compound  symmetry  system  functional  result
BaSn2O3  C2/c  (110) surface, ending in O over 2 Sn, O and Ba2O2  r²SCAN  offset of the empty surface band minimum below the bulk CBM 0.16 eV; mean of the two principal surface stresses (tension positive) -0.2 N/m
Al3RhLa2(10-11) slab  P63/mmc  terminated by a half layer of Rh, with 2 Al beneath  r²SCAN  work function φ 3.30 eV